Calculated properties

According to r²SCAN-L, Fe4CoNi11 (space group P4/mmm) has a D(E) averaged from about 0.4 eV below to about 0.4 eV above E_F of 0.731 states/eV per atom, a spin polarization near the Fermi level of -59.86 % and a largest local spin magnetic moment μ_spin of 2.917 μ_B.

According to optB86b-vdW, orthorhombic La3Ru intermetallic (space group Pnma) has a D(E) averaged from about 0.4 eV below to about 0.4 eV above E_F of 1.166 states/eV per atom.

At the DFT-r2SCAN level, Au8In (space group C2/m) shows a D(E) averaged from about 0.4 eV below to about 0.4 eV above E_F of 0.292 states/eV per atom.

According to v2-sregTM, a neutral O vacancy (next to 1 Ca and 1 Sn) in Ba3CaSn2O9 (space group P-3m1) (30-atom cell) has a D(E) averaged from about 0.4 eV below to about 0.4 eV above E_F of 0.631 states/eV per atom.